- substrate-free HfO<sub>2</sub> film 8 cation layers thick, cut parallel to the (110) plane of the monoclinic P21/c crystal, 3 O replaced by NH on each surface per 38 Å² cell: one-shot HSE06 on r²SCAN+rVV10 orbitals and geometries (remark: not checked against measurements; sensitive to the arrangement of H; the k-mesh can miss a band edge) two-surface average ionization energy (IE) 5.29 eV, average electron affinity (EA) of the top and bottom surfaces 1.09 eV, computed bandgap (counting any surface states) 4.20 eV
- gaseous SiCl3I, name: trichloroiodosilane: ωB97M-V without VV10//ωB97X-D3(BJ) (remark: not checked against measurements) isotropic static electronic polarizability 14.6 Å3
- [RuO(NH<sub>3</sub>)(H<sub>2</sub>O)<sub>4</sub>]2+ cation in aqueous media, octahedral coordination, spin triplet: B3LYP-D4/C-PCM with 12 explicit outer waters mean coordination bond length ⟨Ru–NH3⟩ 2.092 angstrom, mean bond length ⟨Ru–O<sub>oxo</sub>⟩ 1.750 angstrom, Ru–water bond distance (avg.) 2.120 angstrom, n<sub>HB</sub> donated to outer-shell waters 9, hydrogen-bond number N<sub>HB</sub> (donor: outer waters, acceptor: solute) 1
- Y,Ti-codoped polar orthorhombic (Pca2_1) Hf<sub>0.5</sub>Zr<sub>0.5</sub>O<sub>2</sub> with Y on 6.25% and Ti on 3.12% of the cation sites and compensating vacancies on 1.56% of the O sites, zero stress, one Zr<sub>15</sub>Hf<sub>14</sub>Y<sub>2</sub>TiO<sub>63</sub> SQS supercell, coherent switching path through the t-phase: DFT-r2SCAN (remark: the same calculation in r2SCAN+rVV10 missed its lab check; real films switch at far lower fields) intrinsic coercive field from the maximum slope of the switching path, forward 9.8 MV/cm, backward intrinsic coercive field (maximum-slope estimate from the switching path) 9.8 MV/cm
- a-Al<sub>2</sub>O<sub>3</sub> with an OH site density of 7.2 sites/nm², MoCl5 adsorbed on a full inhibitor layer of 1,2,4-triazole (bound by triazole + OH* → C2H2N3* + H2O; 2.7 per nm²), less one molecule per cell,, A = 1.11 nm² per cell: rev-vdW-DF2//r²SCAN+rVV10 (remark: not checked against measurements; includes a rearrangement of the surface; one patch of a glass that a learned potential made; the slab has a lower form) molecular E<sub>ads</sub>, negative for exothermic adsorption -1.58 eV
- abstraction reaction NbCl<sub>5</sub> + CH<sub>3</sub> → NbCl<sub>4</sub> + CH<sub>3</sub>Cl in the gas phase: ωB97X-D3(BJ) ΔS of reaction at 1 bar and 298 K 24.2 J/(mol K), ΔZPE of reaction 17.0 kJ/mol
- gas-phase bond fission of CHF<sub>2</sub>I yielding CHF<sub>2</sub> + I: CCSD(T)//ωB97X-D3(BJ) (remark: not checked against measurements) 0 K bond dissociation energy 2.19 eV
- methylated a-SiO<sub>2</sub> representing SiOCH, with surface densities of 2.8 nm⁻² for Si-CH<sub>3</sub> and 1.4 nm⁻² for OH, reaction O-H* + AlEt3 → O-AlEt2* + C2H6 (AlEt3 = triethylaluminium), A = 1.45 nm² per cell: ωB97M-V//r²SCAN+rVV10 (remark: not checked against measurements; one patch of a glass that a learned potential made; the slab may have a lower form) reaction energy with the products still adsorbed, referenced to the separated reactants -2.64 eV, ΔE, separated reactants → separated products -2.15 eV, E(separated products) − E(separated reactants), with the surface annealed -2.37 eV, E<sub>des</sub> of the gaseous product 0.49 eV
- (011) facet of monoclinic ZrO<sub>2</sub> (space group P21/c), bare, lowest termination found: r²SCAN+rVV10 (remark: not checked against measurements) surface energy 1.80 J/m²
- formation of AlH* and N(CH<sub>3</sub>)<sub>3</sub>* from AlH(N(CH<sub>3</sub>)<sub>3</sub>)* on the (110)-oriented Mo surface: harmonic transition-state theory on r²SCAN+rVV10//rev-vdW-DF2 (remark: the same calculation in rev-vdW-DF2 missed its lab check on barriers) 200 °C forward rate constant, log10(k/s⁻¹) -1.0, 300 °C forward rate constant, log10(k/s⁻¹) 1.5, 400 °C forward rate constant, log10(k/s⁻¹) 3.2, base-10 logarithm of the per-site reverse rate constant in s⁻¹ at 300 °C and unit coverages 5.5
- gas-phase conversion of MoF<sub>6</sub> to MoF<sub>5</sub>I via protonolysis by HI with release of HF: ωB97X-D3(BJ) ΔS of reaction at 1 bar and 298 K 12.8 J/(mol K), ΔZPE of reaction 4.7 kJ/mol
- gas-phase bond fission of RuOI yielding RuO + I: B2GP-PLYP-D3(BJ)//ωB97X-D3(BJ) (remark: not checked against measurements; a ground state's spin is unsure) 0 K bond dissociation energy 2.58 eV